r2SCAN+rVV10 predicts that BaNd2S4 [#62] has an energy of formation of -2.5 eV per atom.

GW (G0W0 from r2SCAN) gives calcium tantalum oxynitride (CaTaO2N) [#26] a calculated band gap of 2.9 eV. As measured, CaTaO2N (perovskite, Pnma) has an optical gap of 2.4 eV (powder, from absorption onset wavelength, diffuse reflectance).

r2SCAN predicts that Ba2Pt3SbO12 [#166] has a calculated band gap of 0.0 eV.

r2SCAN predicts that TiAu4In [#47] has a unscreened plasma energy of free electrons of 4.42 eV, a least unscreened plasma energy over polarisations of 2.77 eV, a lowest plasmon of 10.76 eV, a plasmonic quality −ε1/ε2 at 633 nm of 0.13, a sunlight absorbed by an opaque piece of 37 % and a daylight through a 10 nm film of 22 %.